Computed values

wurtzite MgO with 4 Be for Mg in 16 formula units, one quasi-random cell, stress-free / PBEsol (remark: not checked against measurements; the wurtzite cell's phonons weren't tested) / energy relative to the rock-salt phase 26.2 meV per formula unit
gas-phase reaction TiCp2(NEt2)2 → TiCp2(NEt2) + NEt2 / ωB97M-V//PBE0-D3(BJ) (remark: not checked against measurements) / bond dissociation enthalpy at 298 K 146.5 kJ/mol / Gibbs energy of reaction at 298 K and 1 bar 80 kJ/mol / Gibbs energy of reaction at 500 K and 1 bar 35 kJ/mol / Gibbs energy of reaction at 700 K and 1 bar -8 kJ/mol
neutral Na atom interacting with a neutral Nb atom in vacuum, lowest electronic state found, relative to the separate atoms / scalar-relativistic CCSD(T) (remark: not checked against measurements; less sure, as one determinant describes the pair poorly) / interaction energy (1.6 Å apart) 7.522 eV / interaction energy (1.8 Å apart) 3.509 eV / interaction energy (2 Å apart) 1.604 eV / interaction energy (2.2 Å apart) 0.309 eV / interaction energy (2.4 Å apart) -0.416 eV / interaction energy (2.6 Å apart) -0.791 eV
MoSi2 (molybdenum disilicide) (I4/mmm, no. 139), C11b structure, in shear on (001) along [100], other stresses relaxed / r2SCAN / strain energy (at 21% shear strain) 359.2 meV/atom / strain energy (at 23.2% shear strain) 425.9 meV/atom / strain energy (at 23.9% shear strain) 449.8 meV/atom / strain energy (at 24.5% shear strain) 468.2 meV/atom / strain energy (at 25.4% shear strain) 495.9 meV/atom / strain energy (at 26.2% shear strain) 522.0 meV/atom
gas-phase dissociative electron attachment e⁻ + SnH2Me2 → SnHMe2 + H⁻ / ωB97M-V//ωB97X-D3(BJ) (remark: not checked against measurements) / thermochemical threshold energy at 0 K 2.48 eV
the reaction CH2C(O)CHCCHC* → CHC(O)CHCCHC* + H* on Ru(0001) / rev-vdW-DF2 (remark: this method missed its lab check) / activation barrier from the adsorbed reactant 0.81 eV
a-InGaZnO (In:Ga:Zn = 2:1:2), In atom (neighbours O at 2.12, 2.16, 2.18, 2.19, 2.19 and 2.51 Å; nearest metal Zn at 2.99 Å; 3.95 Å from the defect) at an O vacancy holding one H (charge 0; as H on metal; the missing O was bonded to 2 In and 1 Ga; nearest metals Ga at 1.6 Å, In at 1.8 Å, In at 3.2 Å, Ga at 3.2 Å and Zn at 3.5 Å) / LAK on r²SCAN geometries (remark: not checked against measurements; a learned potential made the glass; the isotropic part lacks core polarization; this form is never the stable one in HSE06) / isotropic ¹¹⁵In hyperfine coupling -41.4 MHz / principal ¹¹⁵In hyperfine value (smallest in size) -40.2 MHz / principal ¹¹⁵In hyperfine value (middle in size) -41.0 MHz / principal ¹¹⁵In hyperfine value (largest in size) -42.9 MHz
a-Hf2Si2O5N2, reaction Si-O + H2O → Si-OH + H-O of one molecule with one Si-O bond, at one 1.64 Å bond picked for a low transition state, with the attacked Si bonded to 3 O and 1 N, and the leaving O to 1 Si and 2 Hf at angles of 90° and 138° to the bond / r²SCAN+rVV10 (remark: barely checked against measurements; a learned potential made the glass; other bonds change too; probably about 0.2 eV too low, to judge by coupled cluster on molecules; the search is unsure in glasses with a metal; the attacked bond doesn't fully break) / transition-state energy (relative to the free gas and the empty glass) -0.21 eV
2H-WS2 (P63/mmc), interstitial O, with the pure elements as reservoirs / rev-vdW-DF2 with HSE06 band edges (remark: a lower state may be missing; not checked against measurements) / formation energy with Fermi level in mid gap -0.05 eV / most stable charge with Fermi level in mid gap 0.00 e
α-quartz SiO2(0001) with 9.7 geminal silanols per nm², after adsorbing 5.6 HF per nm², removal of one surface atom as SiF4(g), 1.44 nm² cell / RPBE//r²SCAN+rVV10 (remark: not checked against measurements; an upper bound) / removal energy (at the easiest site found, with any ligands taken from the surface) 1.72 eV
Lu3BC3 (Cmcm, no. 63), r2SCAN structure, axes a < b < c / PBEsol / mean Fermi velocity 4.89 ×10⁵ m/s
Al3Ta (I4/mmm), Al vacancy, the 4d Al site, D022 structure / r²SCAN + defect scattering theory (remark: not checked against measurements; only the initial slope, as a whole at.% may add far less; may not be converged with the cell's size; spin-orbit coupling would change it) / residual resistivity in the dilute limit (averaged over directions) 67.8 μΩ cm per at.% / residual resistivity in the dilute limit (along a) 34.0 μΩ cm per at.% / residual resistivity in the dilute limit (along c) 135 μΩ cm per at.%
ordered Ge0.25Si0.75 (P-4m2, no. 115), germanium-site arsenic (As_Ge), an ordered alloy / r²SCAN with HSE06 band edges (remark: may be too deep; only probably shallow; this method missed its lab check) / transition level above valence band (+1/0) 0.89 eV / transition level below conduction band (+1/0) 0.04 eV
a-Al2O3 with a surface OH coverage of 7.2 per nm², reaction O-H* + MoCl5 → O-MoCl4* + HCl at a full inhibitor layer of butylphosphonic acid (bound by BuPO3H2 + OH* → PC4H10O3* + H2O; 5.4 per nm²), 1.11 nm² cell, gas at 10 Pa / transition-state theory on r²SCAN+rVV10 (remark: not checked against measurements; from a constrained structure, not a true saddle; one patch of a glass that a learned potential made; the reference layer relaxed to a lower form; the slab has a lower form; with estimated vibrations) / log10 of the prefactor of the reaction from the adsorbed state in s⁻¹ (400 °C) 10.3 / log10 of the rate constant of the reaction from the adsorbed state in s⁻¹ (400 °C) -60.0
pristine W(110), reaction Hf(NMe2)4 → C8H23HfN4* + H* (by C-H scission; Hf(NMe2)4 = tetrakis(dimethylamido)hafnium) at a full inhibitor layer of p-toluidine (bound by toluidine → C7H8N* + ½ H2; 2.0 per nm²), 1.48 nm² cell / optB88-vdW//r²SCAN+rVV10 (remark: not checked against measurements; the inhibitors move aside, over an unknown barrier) / reaction energy (from the separated reactants to the adsorbed products) 0.24 eV
F_O in amorphous In-Ga-Zn-O (In:Ga:Zn = 3:1:1), mean over sites / r2SCAN (remark: a learned potential made the glass; not checked against measurements; the sites that gave a value needn't be typical) / reaction energy of filling the O vacancy (negative if favourable) (from ½F2, charge 0 when empty and +1 when filled, Fermi level at the conduction band minimum) -5.08 eV / reaction energy of filling the O vacancy (negative if favourable) (from ½F2, charge +2 when empty and +1 when filled, Fermi level at the conduction band minimum) -4.24 eV
the gas-phase reaction Fe(CO)4(PEt3) → Fe(CO)4 + PEt3 / PBE0-D3(BJ) / Fe-P distance to the leaving ligand in the reactant 2.224 Å / total Wiberg-Mayer bond order to the leaving ligand 0.49 / relaxed force constant of the bond that breaks 175 N/m / Bader charge on the leaving ligand in the reactant 0.36 e / electronic dissociation energy to unrelaxed fragments 311 kJ/mol
amorphous In-Ga-Zn oxide (In:Ga:Zn = 2:1:1), metal with a share of the trapped electrons at interstitial H (charge -1; with two electrons trapped on metals) / LAK on r²SCAN geometries (remark: such values missed their lab check, which had only other elements; a learned potential made the glass; most sites may ionize in a larger cell; some sites aren't minima in HSE06; most sites include a lasting rearrangement of the glass; most sites are probably less stable than at charge +1) / size of the quadrupole coupling C_Q of ¹¹⁵In (mean over 36 sites where that is In) 280 MHz / size of the quadrupole coupling C_Q of ¹¹⁵In (lowest of 36 sites where that is In) 130 MHz / size of the quadrupole coupling C_Q of ¹¹⁵In (highest of 36 sites where that is In) 519 MHz / scatter (1σ) of the size of the quadrupole coupling C_Q of ¹¹⁵In (over 36 sites where that is In) 94 MHz / size of the quadrupole coupling C_Q of ¹¹⁵In (mean over the 9 sites where it's bonded to 3 O) 332 MHz / size of the quadrupole coupling C_Q of ¹¹⁵In (mean over the 20 sites where it's bonded to 4 O) 268 MHz
a-Si3N4 surface bearing 4.3 NH2 groups and 4.3 NH groups per nm², reaction Mo(CO)6 → Mo(CO)5* + CO at a full inhibitor layer of butanal (bound by butanal → C4H8O*; 0.9 per nm²), 1.16 nm² cell, gas at 10 Pa / transition-state theory on rev-vdW-DF2//r²SCAN+rVV10 (remark: not checked against measurements; its edge-sharing tetrahedra may be unusually reactive; one patch of a glass that a learned potential made; the slab has a lower form; with estimated vibrations) / log10 of the net rate per site in s⁻¹, ignoring competing reactions (150 °C) -9.1 / log10 of the net rate per site in s⁻¹, ignoring competing reactions (250 °C) -7.4 / log10 of the net rate per site in s⁻¹, ignoring competing reactions (350 °C) -6.3
NiSi2 (Fm-3m), randomly placed interstitial O atoms, 12.1 per 100 lattice sites / PBEsol (remark: many defects may have changed form on relaxing; not fully relaxed) / density 4.63 g/cm³ / volume change from the perfect crystal with as many sites (uncertain by 0.5 points or more) 10.4 %
aqueous cleavage of the Si-Si bond of Si(OSiH3)3-SiH3 (a cluster model of silicon under its native oxide) by HF, 3 further explicit waters, etchant at 1 mol/L, associative path / r²SCAN-D4/SMD//B3LYP-D4 (remark: this method missed its lab check; the change with temperature is unreliable) / log10 of the Eyring rate per bond in s⁻¹ (80 °C, 1 mol/L of etchant) -3.5
lone Ir atom on a substrate-free pristine 1H-MoTe2 single layer / RPBE on r²SCAN+rVV10 geometries (remark: not checked against measurements) / barrier to pass through the sheet from its deepest site 1.83 eV
HN(CH3)2 adsorbed on Al-terminated RuAl(100) / detailed balance with unit sticking on optB88-vdW//rev-vdW-DF2 (remark: the same calculation in rev-vdW-DF2 missed its lab check on binding energies) / log10 of the desorption rate constant in s⁻¹ (200 °C) 5.4 / log10 of the desorption rate constant in s⁻¹ (300 °C) 7.4 / log10 of the desorption rate constant in s⁻¹ (400 °C) 8.7
Al substituting for Cu at the Σ5 (310)[001] symmetric tilt grain boundary in θ-CuAl2, one antisite atom per 0.91 nm² / PBEsol (remark: not checked against measurements) / segregation energy from a substitutional site in bulk CuAl2 (negative if bound) (most stable site) -0.01 eV